Compound, Space group, System, Method, Remark, Result
zinc-blende GaP, F-43m, "Cd on Ga's site next to interstitial H, charge -1, spin 1/2, about C3v symmetry", r²SCAN on HSE06 geometries, this charge is never the stable one, net spin on all the Cd atoms 0.16 electrons; net spin on all the Ga atoms 0.27 electrons; net spin on all the H atoms 0.17 electrons; net spin on all the P atoms 0.40 electrons
wurtzite GaN, P63mc, "Cd on Ga's site next to S on N's site, charge +1, spin 1/2, about C1 symmetry", HSE06 hybrid DFT, -, net spin on all the Cd atoms 0.04 electrons; net spin on all the Ga atoms -0.03 electrons; net spin on all the N atoms 0.97 electrons; net spin on all the S atoms 0.02 electrons
diamond-cubic Ge, Fd-3m, "Cd on Ge's site, at the measured lattice, charge -1, spin 1/2, about Cs symmetry", PBEsol on HSE06 geometries, probably depends on the cell's size; sensitive to the k-mesh, net spin on all the Cd atoms 0.06 electrons; net spin on all the Ge atoms 0.94 electrons